When the formation of SiH3* and an adsorbed chlorine atom from SiH3Cl* on silicon-terminated C49-type TiSi2(021) (Miller indices for a < c < b) is calculated with harmonic transition-state theory on rev-vdW-DF2 (remark: this method missed its lab check on barriers; further bonds break past the saddle), the log10 of the forward rate constant in s⁻¹ (200 °C) is 11.9, the log10 of the forward rate constant in s⁻¹ (300 °C) is 11.9, the log10 of the forward rate constant in s⁻¹ (400 °C) is 11.9, the log10 of the backward rate constant in s⁻¹ (300 °C, per site at unit coverages) is 1.3 and the log10 of the reaction probability per collision from the gas (300 °C) is -0.9.

When the reaction cyclo[CCCHCHCH]* → CCHCHCHC* on Si-terminated ZrSi2(021) (axes c < a < b) is calculated with harmonic transition-state theory on optB88-vdW//rev-vdW-DF2 (remark: the same calculation in rev-vdW-DF2 missed its lab check on barriers; the saddle has no imaginary mode on a rigid slab), the log10 of the forward rate constant in s⁻¹ (200 °C) is 2.0, the log10 of the forward rate constant in s⁻¹ (300 °C) is 3.9, the log10 of the forward rate constant in s⁻¹ (400 °C) is 5.3 and the log10 of the backward rate constant in s⁻¹ (300 °C) is 10.0.

When the reaction Mo(CH2CHCH2)Cp(CO)2* + H* → MoCp(CO)2* + CH3CHCH2* on Mo(110) precovered with 11.4 H per nm² (1.75 nm² cell) is calculated with harmonic transition-state theory on optB88-vdW//rev-vdW-DF2 (remark: the same calculation in rev-vdW-DF2 missed its lab check on clean surfaces' barriers; an adsorbed state may be short-lived; the path may rise further; only an estimate, as no saddle converged; may be too fast, as any rise to the separated fragments isn't counted), the log10 of the forward rate constant in s⁻¹ (200 °C, per site at unit coverages) is -10.6, the log10 of the forward rate constant in s⁻¹ (300 °C, per site at unit coverages) is -6.2 and the log10 of the forward rate constant in s⁻¹ (400 °C, per site at unit coverages) is -3.0.

We ran harmonic transition-state theory on rev-vdW-DF2 on the reaction Ru(CH2CHCHCH2)(PhEt)* → Ru(CH2CHCHCH)(PhEt)* + H* on Ru(10-15) (PhEt: ethylbenzene) (remark: this method missed its lab check on barriers) and found that its log10 of the forward rate constant in s⁻¹ (200 °C) is 6.5, its log10 of the forward rate constant in s⁻¹ (300 °C) is 7.5, its log10 of the forward rate constant in s⁻¹ (400 °C) is 8.2, its log10 of the backward rate constant in s⁻¹ (300 °C, per site at unit coverages) is -6.6 and its log10 of the reaction probability per collision from the gas (300 °C) is 0.0.

We ran harmonic transition-state theory on optB88-vdW//rev-vdW-DF2 on the reaction Al(dmap)(CH3)2* → Al(dmap)(CH3)* + CH3* on Al/Ni-terminated NiAl(110) (dmap: 1-dimethylamino-2-propoxide) (remark: the same calculation in rev-vdW-DF2 missed its lab check on barriers) and found that its log10 of the forward rate constant in s⁻¹ (200 °C) is 6.9, its log10 of the forward rate constant in s⁻¹ (300 °C) is 7.7, its log10 of the forward rate constant in s⁻¹ (400 °C) is 8.3, its log10 of the backward rate constant in s⁻¹ (300 °C, per site at unit coverages) is 8.7 and its log10 of the reaction probability per collision from the gas (300 °C) is 0.0.

When scission of surface-bound Rh(C2H4)(PF3)2 into surface-bound Rh(PF3)2 and C2H4 on Rh(111) is calculated with harmonic transition-state theory on r²SCAN+rVV10//rev-vdW-DF2 (remark: the same calculation in rev-vdW-DF2 missed its lab check on barriers; the slab's lower magnetic state isn't used), the log10 of the forward rate constant in s⁻¹ (200 °C) is 5.4, the log10 of the forward rate constant in s⁻¹ (300 °C) is 6.8, the log10 of the forward rate constant in s⁻¹ (400 °C) is 7.8 and the log10 of the backward rate constant in s⁻¹ (300 °C, per site at unit coverages) is 7.3.

We ran harmonic transition-state theory on RPBE//rev-vdW-DF2 on the reaction CH3F* → CH3* + F* on Ir(211) and found that its log10 of the forward rate constant in s⁻¹ (200 °C) is -1.8, its log10 of the forward rate constant in s⁻¹ (300 °C) is 0.6, its log10 of the forward rate constant in s⁻¹ (400 °C) is 2.3, its log10 of the backward rate constant in s⁻¹ (300 °C, per site at unit coverages) is -9.5 and its log10 of the reaction probability per collision from the gas (300 °C) is -15.1.

When *AlH3Cl + *TiCl3 → *TiHCl3 + *AlH2Cl on Al-terminated Al3Ti(110) is calculated with harmonic transition-state theory on r²SCAN+rVV10//rev-vdW-DF2 (remark: the same calculation in rev-vdW-DF2 missed its lab check on barriers; may include the slab's own magnetism; the saddle is only one stage's, and another may be higher; DFT didn't follow the whole path), the log10 of the forward rate constant in s⁻¹ (200 °C, per site at unit coverages) is 4.6, the log10 of the forward rate constant in s⁻¹ (300 °C, per site at unit coverages) is 6.0 and the log10 of the forward rate constant in s⁻¹ (400 °C, per site at unit coverages) is 7.0.

When CH3OH* → CH3O* + H* on the Si-terminated TaSi2(10-12) surface is calculated with harmonic transition-state theory on r²SCAN+rVV10//rev-vdW-DF2 (remark: the same calculation in rev-vdW-DF2 missed its lab check on barriers; the surface itself rearranges), the log10 of the forward rate constant in s⁻¹ (200 °C) is 9.4, the log10 of the forward rate constant in s⁻¹ (300 °C) is 10.1, the log10 of the forward rate constant in s⁻¹ (400 °C) is 10.6, the log10 of the backward rate constant in s⁻¹ (300 °C, per site at unit coverages) is -1.7 and the log10 of the reaction probability per collision from the gas (300 °C) is -0.9.

We ran harmonic transition-state theory on r²SCAN+rVV10//rev-vdW-DF2 on the reaction (EtCp)* → cyclo[C(CHCH3)CHCHCHCH]* + H* on Ni/Si-terminated NiSi(111) (remark: the same calculation in rev-vdW-DF2 missed its lab check on barriers; the barrier may be too low, as DFT didn't follow the whole path) and found that its log10 of the forward rate constant in s⁻¹ (200 °C) is -0.4, its log10 of the forward rate constant in s⁻¹ (300 °C) is 1.9, its log10 of the forward rate constant in s⁻¹ (400 °C) is 3.6 and its log10 of the backward rate constant in s⁻¹ (300 °C, per site at unit coverages) is 1.5.

We ran harmonic transition-state theory on optB88-vdW//rev-vdW-DF2 on CH3N(CH2)CH2* → CH3NCH2* + CH2* on Al/Sc-terminated Al3Sc(111) (remark: the same calculation in rev-vdW-DF2 missed its lab check on barriers) and found that its log10 of the forward rate constant in s⁻¹ (200 °C) is 1.9, its log10 of the forward rate constant in s⁻¹ (300 °C) is 3.9, its log10 of the forward rate constant in s⁻¹ (400 °C) is 5.3 and its log10 of the backward rate constant in s⁻¹ (300 °C, per site at unit coverages) is -5.5.

We ran harmonic transition-state theory on rev-vdW-DF2 on the reaction Mo(NH2)I3* → Mo(NH)I3* + H* on Mo/N-terminated β-Mo2N(001) (remark: this method missed its lab check on barriers; the program warned about an electronic state; close to its periodic image, so may depend on the cell's size) and found that its log10 of the forward rate constant in s⁻¹ (200 °C) is 0.1, its log10 of the forward rate constant in s⁻¹ (300 °C) is 2.5 and its log10 of the forward rate constant in s⁻¹ (400 °C) is 4.2.

We ran harmonic transition-state theory on RPBE//rev-vdW-DF2 on dissociation of adsorbed O2 into 2 O adatoms on the Si-terminated Mo3Si(110) surface (remark: it probably has a faster way to split) and found that its log10 of the forward rate constant in s⁻¹ (200 °C) is 13.0, its log10 of the forward rate constant in s⁻¹ (300 °C) is 13.0, its log10 of the forward rate constant in s⁻¹ (400 °C) is 13.1 and its log10 of the reaction probability per collision from the gas (300 °C) is 0.0.

When *Ti(NH)I → *TiNI + *H on the N/Ti-terminated TiN(100) facet is calculated with harmonic transition-state theory on rev-vdW-DF2 (remark: this method missed its lab check on barriers; the barrier may be too low, as DFT didn't follow the whole path), the log10 of the forward rate constant in s⁻¹ (200 °C) is 3.8, the log10 of the forward rate constant in s⁻¹ (300 °C) is 5.3, the log10 of the forward rate constant in s⁻¹ (400 °C) is 6.4 and the log10 of the backward rate constant in s⁻¹ (300 °C, per site at unit coverages) is 12.9.

When the reaction Co(Me-amd)2* → Co(Me-amd)* + Me-amd* on Si-terminated CoSi2(111) (Me-amd: N,N'-dimethylacetamidinate) is calculated with harmonic transition-state theory on rev-vdW-DF2 (remark: this method missed its lab check on barriers; no saddle, as the path falls straight to the products), the log10 of the forward rate constant in s⁻¹ (200 °C) is 11.2, the log10 of the forward rate constant in s⁻¹ (300 °C) is 11.4, the log10 of the forward rate constant in s⁻¹ (400 °C) is 11.4, the log10 of the backward rate constant in s⁻¹ (300 °C, per site at unit coverages) is 1.9 and the log10 of the reaction probability per collision from the gas (300 °C) is 0.0.

When the step Ta(CH3)3Cl2* + H* → Ta(CH3)3Cl* + HCl* on Al3Ta(110) with Al termination is calculated with harmonic transition-state theory on rev-vdW-DF2 (remark: this method missed its lab check on barriers; an adsorbed state has a lower form, perhaps behind a barrier; only an estimate, as no saddle converged), the log10 of the forward rate constant in s⁻¹ (200 °C, per site at unit coverages) is 5.3, the log10 of the forward rate constant in s⁻¹ (300 °C, per site at unit coverages) is 6.4 and the log10 of the forward rate constant in s⁻¹ (400 °C, per site at unit coverages) is 7.2.